intermetallic W5Ni2Rh3Ir6(101) surface (Pm), no spin; DFT-r2SCAN; surface energy per unit area: 3.08 J/m2
Zr2As2O9 (Cmcm); DFT-r2SCAN; volume: 14.2 A^3/atom
Mg7Be8InS16 (magnesium beryllium indium sulfide) (P1); DFT-r2SCAN; r2SCAN high-frequency relative permittivity: 4.97
Ti6IrSnO (titanium iridium tin oxide) (Pmn2_1), (111) slab; DFT-PBEsol; surface energy per unit area: 2.09 J/m2
Ba3Ge5Si (P31m); r2SCAN+rVV10; magnetic moment per atom: 0.00 μ_B/atom
ordered Sn0.75Ge0.25O2 (Cmmm); DFT-r2SCAN; B0: 216 GPa
Y2Fe3Si6 (P-3m1); DFT-r2SCAN; shear modulus μ: 63 GPa; E-modulus: 162 GPa
intermetallic RbIn4 (I4/mmm); DFT-r2SCAN; theoretical band gap: 0.00 eV
GdLu7Mo12O48 (gadolinium lutetium molybdenum oxide) (P1); DFT-r2SCAN; shear modulus μ: 37 GPa; E-modulus: 98 GPa
orthorhombic niobyl phosphate; DFT-r2SCAN; B0: 60 GPa
TlAgF2 (thallium silver fluoride) (Pnma), (110) slab; DFT-r2SCAN (remark: perhaps lowered by a distortion); surface energy per unit area: 0.23 J/m2
NaHf4AlSb2N2 (P6_3/mmc); r2SCAN+rVV10; B0: 107 GPa
KBa3Cu8S8 (potassium barium copper sulfide) (Pm), (201) slab; the study of adsorption in HSE06+D4 (starting from r2SCAN's structures); H* adsorption energy ΔE_ads (hybrid DFT, HSE06+D4): -0.51 eV; CH3 adsorption energy (HSE06+D4): 0.25 eV; ΔΔE_ads(H − CH3) with the D4-corrected HSE06 hybrid functional: -0.76 eV
chromium tritelluride (P-1); r2SCAN+D4; magnetic moment per atom: 0.00 μ_B/atom
In3As5O12 (I-43m); DFT-r2SCAN; magnetic moment per atom: 0.00 μ_B/atom
CsBa20O20 (cesium barium oxide) (Fmmm); r2SCAN+rVV10; shear modulus μ: 12 GPa; E-modulus: 30 GPa